DFT results

Task: estimate the r2SCAN+D3(BJ)-ATM result for In4Bi3Sb (P-43m).
Answer: atomic volume 37.2 Å³ per atom

Task: estimate the rev-vdW-DF2 result for ordered MoS0.25Se1.75 (No. 156) (-2% biaxial strain in the (0001) plane).
Answer: atomic volume 19.5 Å³ per atom

Task: estimate the GFN1-xTB (tight binding) result for B3PAs2 (Imm2).
Answer: atomic volume 12.7 Å³ per atom

Task: estimate the DFT (LDA) result for SnGeBi2Te5 (No. 160).
Answer: atomic volume 31.4 Å³ per atom